crystal & symmetry & system & theory & remark & result \\
\hline
hexagonal Cu10Sn3 & P63/m, no. 176 & - & WC & - & density of states within about 0.4 eV of the Fermi level 0.223 states/eV per atom \\
tetragonal W2Al5 & P4/mbm, no. 127 & - & DFT-PBEsol & - & density of states within about 0.4 eV of the Fermi level 0.439 states/eV per atom \\
orthorhombic Cr3Au5 & Cmmm, no. 65 & Cu_Cr (8-fold site), 8.33% Cu-doped & DFT-PBEsol & not the ground state & density of states within about 0.4 eV of the Fermi level 0.759 states/eV per atom; spin polarisation near the Fermi level 42.59 %; net spin moment of the cell 43.89 μB; largest spin moment on one atom 3.665 μB \\
CaMg4Ag2 & P42/mnm & - & DFT (LDA) & - & density of states within about 0.4 eV of the Fermi level 0.428 states/eV per atom \\
cubic CoNi3Mn4 & Im-3m, no. 229 & - & revTPSS & - & density of states within about 0.4 eV of the Fermi level 0.485 states/eV per atom; spin polarisation near the Fermi level -13.53 %; largest spin moment on one atom 3.512 μB \\
orthorhombic TaRuB & Pmma, no. 51 & Hf_Ta (11-fold site), 1 out of 12 & DFT-PBEsol & doubtful: the cells may differ in a second way, such as a distortion that only some of them made, so their differences needn't come from the stated change & density of states within about 0.4 eV of the Fermi level 0.462 states/eV per atom \\
tetragonal CaYPd6 & P4/mmm, no. 123 & neutral Va_Ca, 32 atoms per supercell & DFT-PBEsol & - & density of states within about 0.4 eV of the Fermi level 0.821 states/eV per atom \\
orthorhombic SnSi5C4Ge2 & Pmm2, no. 25 & As_C (site 1 of 4), 1 out of 16 & SCAN+rVV10 & - & density of states within about 0.4 eV of the Fermi level 0.105 states/eV per atom \\
rhombohedral TaNb5C3 & R3, no. 146 & Mo_Ta, 1 out of 4 & DFT-r2SCAN & - & density of states within about 0.4 eV of the Fermi level 0.382 states/eV per atom \\
monoclinic TiCu7Al5 & C2, no. 5 & Zn_Al (next to 6 Cu), 1 out of 10 & DFT-r2SCAN & - & density of states within about 0.4 eV of the Fermi level 0.353 states/eV per atom \\
monoclinic Ca2YCu4Ge4 & C2/m, no. 12 & - & r2SCAN+rVV10 & - & density of states within about 0.4 eV of the Fermi level 0.383 states/eV per atom \\
Ti12ZnGa3 & P4/mmm & In substituting for Ga (site 2 of 2), 1 in 6 & DFT-r2SCAN & - & density of states within about 0.4 eV of the Fermi level 1.088 states/eV per atom \\